| formula | symmetry | theory | mean ε2 over 800–2500 nm (interband only, no Drude term) |
|---|---|---|---|
| Mg4Ni3Rh | R-3m | DFT-r2SCAN | 41 |
| Ac2RhCl | R-3m | r²SCAN+rVV10 | 20 |
| Al12Ru4Ce3 | P63/mmc | DFT-r2SCAN | 33 |
| CoMn2Si | Pmmm | DFT-r2SCAN | 21 |
| HfZrSbP | P63mc | DFT-r2SCAN | 35 |
| Ir5MoTi6 | Cmmm | DFT-r2SCAN | 28 |
| BiSnMg4 | C2/m | DFT-r2SCAN | 7.0 |
| La3SnSb | Cmmm | r²SCAN+rVV10 | 25 |